We ran RPBE//rev-vdW-DF2 on the dissociation of adsorbed BH₃ into adsorbed BH₂ and H on Cl-precovered Ru(0001) (6.9 Cl atoms per nm²) (1.02 nm² surface supercell) (remark: not checked against measurements) and found that its energy of reaction with all species adsorbed separately is -0.25 eV.
When an In(Hf)-F(O) pair in monoclinic HfO₂ (charge +1, spin 1/2, on the O site with 3 Hf at a mean 2.08 Å, about C1 symmetry, nucleus: O with 3 Hf at 2.04 to 2.16 Å, 2.69 Å from the atom with the most spin) is calculated with r2SCAN on HSE06 geometries, the eQV_zz/h at the ¹⁷O nucleus is -1.90 MHz and the integrated spin magnetization in the atom's Voronoi volume is 0.108 electrons.
We ran PBEsol + Landauer transport on O at the symmetric Σ5 (310)[001] tilt GB in W (bcc) (interstitial solute, 6.3×10¹⁴ atoms/cm²) (remark: the same calculation in r2SCAN missed its lab check on pure metals' clean boundaries; the solute changed the boundary's structure; may not be converged) and found that its ΔRA relative to the clean boundary is 0.76 fΩ m², its areal resistance is 1.79 fΩ m², its mean probability of electron backscattering at the interface is 63.0 % and its area-normalized Landauer conductance is 0.3520 ×10¹⁵ S/m².
We ran rev-vdW-DF2 on an ordered monolayer of the carboxylic acid C7H6O2 (R-COOH → RCOO* + ½ H2, R = phenyl) on bare θ-TaN(0001), ending in Ta (remark: not checked against measurements; the uncoated surface has a lower, rebuilt form; a small difference, which magnifies errors; at one density or more, a carboxylate has bent over, and binds through its carbon too; at one density or more, a ring has leant over, and binds through its carbons) and found that its differential reaction energy per molecule from 3.36 to 3.84 molecules/nm² (negative = favorable) is -4.0 eV.